{"formula": "CsAuClF2", "sg": "C2/m, No. 12", "xc": "r2SCAN+rVV10", "volume [Å³/atom]": 25.1}
{"formula": "RbBiZrS4", "sg": "Pmc2_1, No. 26", "xc": "r2SCAN+rVV10", "net magnetic moment [μB/atom]": 0.00}
{"formula": "BaMn2P2", "sg": "I4/mmm", "xc": "r²SCAN", "formation energy [eV/atom]": -1.05}
{"formula": "europium(II) fluoride", "sg": "P6_3/mmc, No. 194", "xc": "r2SCAN+U, with Eu²⁺ and U = 5 eV", "position of the lowest empty 4f level by r2SCAN+U [eV]": 14.2, "position of the highest filled 4f level by r2SCAN+U [eV]": 3.4}
{"formula": "ZnBe4S5", "sg": "P3m1, No. 156", "xc": "HSE06", "volume [Å³/atom]": 15.4}
{"formula": "Co2FeSe4", "sg": "C2/m, No. 12", "xc": "r2SCAN+rVV10", "net magnetic moment [μB/atom]": 0.00}
{"formula": "pyrite-type cobalt phosphosulfide", "xc": "PBE", "bulk modulus [GPa]": 155}
{"formula": "NaLaTe4", "sg": "P4/nbm, No. 125", "xc": "r²SCAN", "formation energy [eV/atom]": -1.11}
{"formula": "Cs2LiScI6", "sg": "Fm-3m, No. 225", "xc": "DD-r2SCANH with spin-orbit coupling", "excess of the least direct gap over the band gap by DD-r2SCANH [eV]": 0.00}
{"formula": "KVB2O6", "sg": "Cm, No. 8", "xc": "r²SCAN", "density [g/cm³]": 2.67, "cohesive energy [eV/atom]": 6.02}
{"formula": "LuBiSe3", "sg": "R3m, No. 160", "xc": "r2SCAN+rVV10", "formation energy [eV/atom]": -1.23}
{"formula": "Mn4FeSb4", "sg": "P-6m2", "xc": "r²SCAN", "remark": "the magnetic order is undecided", "largest atomic moment [μB]": 3.95, "magnetisation [T]": 1.10, "size of the spin polarisation at Fermi level [%]": 0.0, "lead of parallel spins over the best other order [meV per magnetic atom]": 3}
{"formula": "formic acid (CH2O2)", "xc": "r2SCAN+rVV10", "density [g/cm³]": 1.69, "energy above competing phases [meV/atom]": 119, "cohesive energy [eV/atom]": 4.55}
{"formula": "MnFeSn", "sg": "P4/nmm", "xc": "r²SCAN", "largest atomic moment [μB]": 3.92, "magnetisation [T]": 1.51, "size of the spin polarisation at Fermi level [%]": 37, "lead of parallel spins over the best other order [meV per magnetic atom]": 29.4}
{"formula": "normal spinel magnesium indium sulfide", "xc": "TASK", "theoretical band gap [eV]": 2.96}
{"formula": "CsCu3I4", "sg": "P2, No. 3", "xc": "r2SCAN+rVV10", "net magnetic moment [μB/atom]": 0.00}
{"formula": "NaBaAs", "sg": "P4/nmm, No. 129", "xc": "a fit to the RPA's screening (on r2SCAN's bands)", "inverse range of the screening [Å⁻¹]": 1.11}
{"formula": "manganese(III) chloride", "sg": "R-3c, No. 167", "xc": "r2SCAN+U", "formation energy [eV/atom]": -1.17}
{"formula": "Na4Ti3O6", "sg": "R-3m", "case": "double counting: fixed, kelvin: 600", "xc": "PBEsol+DMFT at 600 K with a fixed double counting", "magnetic ions' share of the states at the poorer edge of the gap by DMFT, taken as 0 if there is no gap or a wide band sets it [%]": 0.0}
{"formula": "InF", "sg": "P4/nmm", "xc": "HSE06", "theoretical band gap [eV]": 0.00}
{"formula": "LiMnAlAs2", "sg": "P-4m2, No. 115", "case": "double counting: following, kelvin: 600", "xc": "PBEsol+DMFT at 600 K", "magnetic ions' share of the states at the poorer edge of the gap by DMFT, taken as 0 if there is no gap or a wide band sets it [%]": 25}
{"formula": "potassium hexafluoroantimonate", "sg": "R-3, No. 148", "xc": "PBE0", "volume [Å³/atom]": 23.6}
{"formula": "CoIn2CrO6", "sg": "P2_1/c, No. 14", "xc": "r2SCAN+U", "largest atomic moment [μB]": 2.43, "magnetisation [T]": 0.34, "lead of parallel spins over the best other order [meV per magnetic atom]": 15}
{"formula": "Mg2Ga2S5", "sg": "P-3m1", "xc": "HSE06", "theoretical least direct gap [eV]": 2.29}